DFT results

Compound	Symmetry	Case	Functional	Remark	Result
Ge4Sn2S4TeSe	Cm	-1% biaxial strain in the (001) plane	DFT-r2SCAN	doubtful: it relaxed to a cell whose proportions differ from the given one's by over 8%	lowest zone-center optical phonon frequency (negative if imaginary) 20.04 cm-1
ZnSiPSb	Cc	-	CHGNet 0.3.0 (machine-learned potential)	-	average volume per atom 23.6 Å³ per atom
LiCu2VSe2S2	P2	-	DFT-r2SCAN	-	formation energy from the elements -0.84 eV/atom
LaNbS4	C2/c	-	DFT-PBEsol	-	ρ 4.403 g/cm³; mean distance to the closest neighbouring atom 2.455 angstrom; lattice constant a 7.978 angstrom; b-axis lattice constant 13.63 angstrom; cell length c 6.148 angstrom; conventional unit-cell parameter β 125.7 degrees
AcSCl	F-43m	-1% biaxial strain in the (111) plane	HSE12	-	computed band gap Eg 5.09 eV
ordered Sc0.5Al0.5N	P4/mmm	-0.8% biaxial strain in the (001) plane	PET-MAD-S 1.6 (machine-learned potential)	-	strain energy Es 1.911 meV atom⁻¹; mean in-plane stress σ∥ (positive = tensile) -3.931 GPa
Pb7CdTe8	Pmmm	-	GFN1-xTB (tight binding)	-	average volume per atom 30.2 Å³ per atom
Na2PbOTe	P4/mmm	-	DFT-HSE06	-	computed band gap Eg 0.47 eV